formula  symmetry  case  method  VBM depth below vacuum [eV]
HfZrS4  C2/m  sheet, 1 layer  rev-vdW-DF2  6.6
GaAlAsSb  R3m  (11-20) surface, 8.4 Å film  DFT-LDA  5.0
YNbO4  P21  (100) surface, 10.2 Å film  HSE06@PBE  8.0
hafnium dioxide (100) surface  P4₂/nmc, tetragonal  5.4 Å thick layer  revPBE  4.5